{"compound": "TiZr2GeO8", "space_group": "Imm2", "system": "(010) surface, 9.9 Å film", "method": "DFT-r2SCAN", "E_vac − E_VBM [eV]": 7.40}
{"compound": "AlGa2InAs4", "space_group": "P-42m", "system": "Mg_In defect, 1 in 4", "method": "DFT-r2SCAN", "remark": "doubtful", "substitutional energy [eV]": 0.19}
{"compound": "Al3Co2Ti", "space_group": "P4/mmm", "method": "DFT (LDA)", "density of states N(E) averaged over approximately EF ± 0.2 eV [states/eV per atom]": 0.526}
{"compound": "CuClI", "space_group": "P-1", "system": "(010) surface, 11.7 Å film", "method": "PBEsol+DMFT", "largest lasting magnetic moment of any d shell in the paramagnetic regime [μ_B]": 0.010, "instantaneous d-shell moment (maximum over sites) [μ_B]": 0.267, "quasiparticle mass enhancement 1/Z": 1.001}
{"compound": "In7AsSb6", "space_group": "Cm", "method": "vdW-DF2", "density of states N(E) averaged over approximately EF ± 0.4 eV [states/eV per atom]": 0.080}
{"compound": "AlAgSTe", "space_group": "Cc", "method": "PET-OMat-S (machine-learned potential)", "mean atomic volume [A^3/atom]": 26.1}
{"compound": "Cu4NiCo5", "space_group": "P3m1", "system": "Ir_Co defect (site 1 of 5), 6.67% Ir", "method": "DFT-r2SCAN", "a [Å]": 2.493, "lattice parameter c [Å]": 20.82, "average distance from the dopant site to its 12 nearest neighbors [Å]": 2.551, "per-atom volume change ΔV/V0 [%]": 1.320}
{"compound": "PtCoSr3O6", "space_group": "R-3c", "system": "Fe_Co defect, 1 in 4", "method": "DFT-PBEsol", "remark": "doubtful: the run may have ended in a false, metastable or unconverged electronic or spin state", "max. atomic spin moment ms [μ_B]": 3.658}
{"compound": "Ti2TaGe", "space_group": "P4/mmm", "method": "DFT-HSE06", "density of states N(E) averaged over approximately EF ± 0.4 eV [states/eV per atom]": 0.570}
{"compound": "Cd3SSeTe", "space_group": "P6_3mc", "system": "(10-10) surface, 7.5 Å film", "method": "DFT-r2SCAN", "E_vac − E_VBM [eV]": 5.50}
{"compound": "NiPt2Fe3", "space_group": "C2/m", "system": "(100) surface, 12.8 Å film", "method": "HSE12s", "calculated energy gap [eV]": 0.00}
{"compound": "RhIrBa2Sb2F2", "space_group": "P-4m2", "method": "DFT (LDA)", "density of states N(E) averaged over approximately EF ± 0.4 eV [states/eV per atom]": 0.484}
{"compound": "SnGaHf4N2", "space_group": "P-6m2", "method": "DFT-PBEsol", "formation energy from the elements [eV atom⁻¹]": -1.18}
{"compound": "AlGaCu", "space_group": "P4/nmm", "system": "(100) surface, 4.1 Å film", "method": "DFT-HSE06", "remark": "doubtful: it includes the strain energy of another functional's geometry", "surface energy γ [J m-2]": 1.09}
{"compound": "IrZr6Sb2", "space_group": "P31m", "system": "Zr_i^0 defect, 27-atom cell, from the pure elements", "method": "DFT-HSE06", "remark": "doubtful: it includes the strain energy of another functional's geometry", "ΔEf [eV]": 5.07}
{"compound": "Ru6Pt", "space_group": "R-3m", "method": "PET-OMAD-S (machine-learned potential)", "lowest ω_opt(Γ) (< 0 if imaginary) [cm⁻¹]": 65.95}
{"compound": "Al7CuY2", "space_group": "P4mm", "system": "Va_Al^0 defect (site 1 of 5), 30-atom cell, from the pure elements", "method": "PET-OMat-S (machine-learned potential)", "ΔEf [eV]": 0.70}
{"compound": "WBa2O3F4", "space_group": "Cc", "system": "Br_F defect (site 3 of 4), 1 in 16", "method": "DFT-HSE06", "calculated largest spacing between adjacent energy levels near the Fermi level [eV]": 4.129, "calculated energy separation between the highest filled and lowest empty states [eV]": 4.129}
{"compound": "double perovskite OsScCa2O6", "system": "(010) surface, 11.2 Å film", "method": "HISS", "remark": "not the ground state", "calculated energy gap [eV]": 2.94}
{"compound": "Mo7TiN8", "space_group": "P-6m2", "system": "Sb_Mo defect (site 3 of 4), 14.3% Sb", "method": "DFT-r2SCAN", "average distance from the dopant site to its 6 nearest neighbors [Å]": 2.669, "per-atom volume change ΔV/V0 [%]": 7.603}
{"compound": "Ru2Mn4Nb5Hf", "space_group": "Imm2", "system": "middle pair", "method": "DFT (LDA)", "density of states N(E) averaged over approximately EF ± 0.4 eV [states/eV per atom]": 0.725}
{"compound": "GeSi11", "space_group": "P31m", "method": "GFN1-xTB (tight binding)", "calculated largest spacing between adjacent energy levels near the Fermi level [eV]": 0.367, "calculated energy separation between the highest filled and lowest empty states [eV]": 0.367}
{"compound": "Sb2AsS2", "space_group": "C2/m", "system": "Al_S defect (3-fold site), 12.5% Al", "method": "HSE06+D3(BJ)", "density of states N(E) averaged over approximately EF ± 0.4 eV [states/eV per atom]": 0.152}
{"compound": "K2HZnSbS4", "space_group": "P-1", "method": "BEEF-vdW", "calculated largest spacing between adjacent energy levels near the Fermi level [eV]": 2.907, "calculated energy separation between the highest filled and lowest empty states [eV]": 2.907}